amorphous InGaZnO_x (In/Ga/Zn molar ratio 2/1/2), Zn atom (bonded to 4 O; 2.38 Å from the defect) at interstitial H (charge +1; as a hydroxyl; nearest metals Zn at 2.4 Å, In at 2.7 Å, In at 2.7 Å, In at 2.8 Å and Zn at 2.9 Å); HSE06 on r²SCAN geometries (remark: such values missed their lab check; a learned potential made the glass); nuclear quadrupole coupling constant C_Q of ⁶⁷Zn: 25.3 MHz
amorphous Ga-Zn-O with Ga:Zn = 1:5, Zn atom (bonded to 4 O; 2.86 Å from the defect) at interstitial H (charge +1; as a hydroxyl; nearest metals Zn at 2.3 Å, Zn at 2.3 Å, Zn at 2.4 Å, Zn at 2.6 Å and Zn at 2.9 Å); LAK on r²SCAN geometries (remark: such values missed their lab check; a learned potential made the glass); nuclear quadrupole coupling constant C_Q of ⁶⁷Zn: -15.3 MHz
amorphous InGaZnO_x (In/Ga/Zn molar ratio 1/3/6), Zn atom (bonded to 4 O; 3.88 Å from the defect) at an O vacancy (charge 0; the missing O was bonded to 2 Ga and 2 Zn; nearest metals Ga at 1.5 Å, Zn at 1.6 Å, Zn at 2.3 Å, Ga at 2.7 Å and Ga at 3.5 Å); LAK on r²SCAN geometries (remark: such values missed their lab check; a learned potential made the glass); nuclear quadrupole coupling constant C_Q of ⁶⁷Zn: -25.8 MHz
amorphous In-Zn-O with In:Zn = 1:1, Zn atom (bonded to 4 O; 3.28 Å from the defect) at an O vacancy with one H 4.1 Å away (charge -1; as H on metal; the missing O was bonded to 2 In and 2 Zn; the metals nearest to the vacant site are Zn at 1.6 Å, In at 1.8 Å, In at 2.5 Å, In at 3.1 Å and Zn at 3.3 Å); r²SCAN (remark: such values missed their lab check; a learned potential made the glass; metals trap two of the electrons, and in HSE06 such forms are almost never as stable as charge +1); nuclear quadrupole coupling constant C_Q of ⁶⁷Zn: 31.5 MHz; η (EFG): 0.41
amorphous InGaZnO_x (In/Ga/Zn molar ratio 3/2/1), Zn atom (bonded to 4 O; 3.53 Å from the defect) at an O vacancy (charge +2; the missing O was bonded to 1 In and 2 Ga; nearest metals In at 2.3 Å, Ga at 2.3 Å, Ga at 2.4 Å, In at 2.9 Å and In at 3.4 Å); HSE06 on r²SCAN geometries (remark: such values missed their lab check; a learned potential made the glass; includes a lasting rearrangement of the glass); nuclear quadrupole coupling constant C_Q of ⁶⁷Zn: 23.8 MHz
amorphous Ga-Zn-O with Ga:Zn = 1:1, Zn atom (bonded to 4 O; 3.92 Å from the defect) at an O vacancy (charge 0; the missing O was bonded to 2 Ga and 1 Zn; nearest metals Ga at 1.7 Å, Zn at 1.9 Å, Ga at 2.9 Å, Ga at 3.0 Å and Ga at 3.6 Å); HSE06 on r²SCAN geometries (remark: such values missed their lab check; a learned potential made the glass; includes a lasting rearrangement of the glass); nuclear quadrupole coupling constant C_Q of ⁶⁷Zn: 15.6 MHz
amorphous In-Zn-O with In:Zn = 1:5, Zn atom (bonded to 4 O at 1.88 to 2.12 Å), no defects, quench #6; r²SCAN with semicore states (remark: such values missed their lab check; a learned potential made the glass); nuclear quadrupole coupling constant C_Q of ⁶⁷Zn: -27.3 MHz
amorphous Ga-Zn-O with Ga:Zn = 2:1, Zn atom (bonded to 4 O; 3.33 Å from the defect) at an O vacancy holding one H (charge -1; as H on metal; the missing O was bonded to 3 Ga; nearest metals Ga at 1.5 Å, Ga at 2.0 Å, Zn at 2.7 Å, Ga at 2.8 Å and Zn at 3.4 Å); r²SCAN (remark: such values missed their lab check; a learned potential made the glass; metals trap two of the electrons); nuclear quadrupole coupling constant C_Q of ⁶⁷Zn: 16.4 MHz; η (EFG): 0.84
amorphous In-Zn-O with In:Zn = 1:3, Zn atom (bonded to 4 O; to 5 O without the defect; 2.99 Å from the defect) at interstitial H (charge +1; as a hydroxyl; nearest metals Zn at 2.4 Å, In at 2.5 Å, Zn at 2.5 Å, In at 2.6 Å and Zn at 3.0 Å); r²SCAN (remark: such values missed their lab check; a learned potential made the glass); nuclear quadrupole coupling constant C_Q of ⁶⁷Zn: 23.0 MHz; η (EFG): 0.58
amorphous InGaZnO_x (In/Ga/Zn molar ratio 4/1/1), Zn atom (bonded to 4 O; 2.02 Å from the defect) at an O vacancy holding one H (charge -1; as H on metal; the missing O was bonded to 2 In, 1 Ga and 1 Zn; nearest metals Zn at 2.0 Å, In at 2.2 Å, In at 2.3 Å, Ga at 2.5 Å and Ga at 3.3 Å); LAK on r²SCAN geometries (remark: such values missed their lab check; a learned potential made the glass; it may ionize in a larger cell; metals trap two of the electrons, and in HSE06 such forms are almost never as stable as charge +1); nuclear quadrupole coupling constant C_Q of ⁶⁷Zn: -32.0 MHz
amorphous InGaZnO_x (In/Ga/Zn molar ratio 2/1/3), Zn atom (bonded to 4 O; 3.08 Å from the defect) at an O vacancy holding one H (charge -1; as H on metal; the missing O was bonded to 2 In and 2 Zn; nearest metals Zn at 1.5 Å, In at 1.7 Å, Zn at 2.1 Å, In at 2.5 Å and In at 3.5 Å); LAK on r²SCAN geometries (remark: such values missed their lab check; a learned potential made the glass; it may ionize in a larger cell; metals trap two of the electrons, and in HSE06 such forms are almost never as stable as charge +1); nuclear quadrupole coupling constant C_Q of ⁶⁷Zn: -21.6 MHz
amorphous InGaZnO_x (In/Ga/Zn molar ratio 2/1/1), Zn atom (bonded to 5 O; to 4 O without the defect; 3.57 Å from the defect) at an O vacancy (charge 0; the missing O was bonded to 3 In and 1 Zn; nearest metals In at 1.8 Å, Zn at 2.1 Å, In at 2.3 Å, In at 2.3 Å and Ga at 3.3 Å); HSE06 on r²SCAN geometries (remark: such values missed their lab check; a learned potential made the glass); nuclear quadrupole coupling constant C_Q of ⁶⁷Zn: -30.1 MHz
amorphous In-Zn-O with In:Zn = 5:1, Zn atom (bonded to 4 O; 2.36 Å from the defect) at interstitial H (charge +1; as a hydroxyl; nearest metals Zn at 2.4 Å, In at 2.6 Å, In at 2.7 Å, In at 3.0 Å and In at 3.1 Å); r²SCAN (remark: such values missed their lab check; a learned potential made the glass); nuclear quadrupole coupling constant C_Q of ⁶⁷Zn: -15.3 MHz; η (EFG): 0.56
amorphous Ga-Zn-O with Ga:Zn = 1:2, Zn atom (bonded to 4 O at 1.84 to 2.01 Å), no defects, quench #7; r²SCAN with semicore states (remark: such values missed their lab check; a learned potential made the glass); nuclear quadrupole coupling constant C_Q of ⁶⁷Zn: 21.3 MHz
amorphous In-Zn-O with In:Zn = 1:2, Zn atom (neighbours O at 1.96, 2.00, 2.03 and 2.04 Å; nearest metal Zn at 2.60 Å; 2.56 Å from the defect) at interstitial H (charge +1; as a hydroxyl; nearest metals Zn at 2.5 Å, Zn at 2.6 Å, Zn at 2.6 Å, Zn at 2.7 Å and Zn at 2.9 Å); HSE06 on r²SCAN geometries (remark: such values missed their lab check; a learned potential made the glass); nuclear quadrupole coupling constant C_Q of ⁶⁷Zn: 24.5 MHz; η (EFG): 0.47
amorphous InGaZnO_x (In/Ga/Zn molar ratio 2/3/1), Zn atom (bonded to 4 O; 3.96 Å from the defect) at an O vacancy (charge 0; the missing O was bonded to 3 In and 1 Ga; nearest metals In at 1.7 Å, In at 2.3 Å, Ga at 2.5 Å, Ga at 2.8 Å and In at 2.8 Å); LAK on r²SCAN geometries (remark: such values missed their lab check; a learned potential made the glass); nuclear quadrupole coupling constant C_Q of ⁶⁷Zn: 22.3 MHz
amorphous InGaZnO_x (In/Ga/Zn molar ratio 1/1/4), Zn atom (bonded to 5 O; 2.53 Å from the defect) at interstitial H (charge +1; as a hydroxyl; nearest metals Zn at 2.4 Å, In at 2.5 Å, Zn at 2.5 Å, In at 2.6 Å and Zn at 2.7 Å); HSE06 on r²SCAN geometries (remark: such values missed their lab check; a learned potential made the glass; includes a lasting rearrangement of the glass); nuclear quadrupole coupling constant C_Q of ⁶⁷Zn: -24.7 MHz
amorphous InGaZnO_x (In/Ga/Zn molar ratio 1/1/2), Zn atom (neighbours O at 1.88, 1.89 and 1.95 Å; nearest metal Ga at 2.95 Å; 2.3 Å from the defect) at an O vacancy (charge +2; the missing O was bonded to 1 Ga and 3 Zn; nearest metals Zn at 2.2 Å, Zn at 2.3 Å, Zn at 2.3 Å, Ga at 2.7 Å and Zn at 3.2 Å); LAK on r²SCAN geometries (remark: such values missed their lab check; a learned potential made the glass); nuclear quadrupole coupling constant C_Q of ⁶⁷Zn: 54.4 MHz; η (EFG): 0.16
amorphous In-Zn-O with In:Zn = 2:1, Zn atom (bonded to 5 O; 3.94 Å from the defect) at an O vacancy with one H 4.4 Å away (charge -1; as H on metal; the missing O was bonded to 2 In and 2 Zn; the metals nearest to the vacant site are In at 1.8 Å, In at 2.0 Å, Zn at 2.2 Å, Zn at 3.2 Å and In at 3.5 Å); HSE06 on r²SCAN geometries (remark: such values missed their lab check; a learned potential made the glass; the structure isn't a minimum in HSE06; it may ionize in a larger cell; metals trap two of the electrons, and in HSE06 such forms are almost never as stable as charge +1); nuclear quadrupole coupling constant C_Q of ⁶⁷Zn: -20.6 MHz
amorphous InGaZnO_x (In/Ga/Zn molar ratio 5/1/6), Zn atom (bonded to 4 O; 2.70 Å from the defect) at interstitial H (charge -1; as a hydroxyl; nearest metals Zn at 2.2 Å, Zn at 2.4 Å, In at 2.5 Å, Zn at 2.7 Å and In at 2.7 Å); HSE06 on r²SCAN geometries (remark: such values missed their lab check; a learned potential made the glass; it may ionize in a larger cell; metals trap two of the electrons, and in HSE06 such forms are almost never as stable as charge +1); nuclear quadrupole coupling constant C_Q of ⁶⁷Zn: 36.2 MHz
amorphous InGaZnO_x (In/Ga/Zn molar ratio 4/2/3), Zn atom (bonded to 4 O; 3.40 Å from the defect) at an O vacancy holding two H (charge 0; as two H on metals; the missing O was bonded to 1 In, 1 Ga and 2 Zn; nearest metals Ga at 1.6 Å, Zn at 1.9 Å, In at 2.5 Å, Zn at 2.7 Å and Zn at 3.4 Å); LAK on r²SCAN geometries (remark: such values missed their lab check; a learned potential made the glass); nuclear quadrupole coupling constant C_Q of ⁶⁷Zn: 8.4 MHz
amorphous In-Ga-Zn oxide (In:Ga:Zn = 3:1:1), Zn atom (bonded to 4 O; 3.41 Å from the defect) at an O vacancy (charge +2; the missing O was bonded to 2 In and 1 Ga; nearest metals Ga at 2.1 Å, In at 2.2 Å, In at 2.3 Å, In at 3.1 Å and Zn at 3.4 Å); LAK on r²SCAN geometries (remark: such values missed their lab check; a learned potential made the glass); nuclear quadrupole coupling constant C_Q of ⁶⁷Zn: 35.6 MHz
amorphous InGaZnO_x (In/Ga/Zn molar ratio 1/2/1), Zn atom (bonded to 4 O; 3.35 Å from the defect) at interstitial H (charge -1; as H on metal; nearest metals Ga at 1.6 Å, Ga at 2.7 Å, Ga at 2.9 Å, Zn at 3.2 Å and Zn at 3.4 Å); HSE06 on r²SCAN geometries (remark: such values missed their lab check; a learned potential made the glass; usually not the lowest form at this charge); nuclear quadrupole coupling constant C_Q of ⁶⁷Zn: 28.4 MHz
amorphous InGaZnO_x (In/Ga/Zn molar ratio 1/3/2), Zn atom (bonded to 4 O at 1.93 to 2.01 Å), no defects, quench #6; LAK on r²SCAN geometries (remark: such values missed their lab check; a learned potential made the glass); nuclear quadrupole coupling constant C_Q of ⁶⁷Zn: 13.4 MHz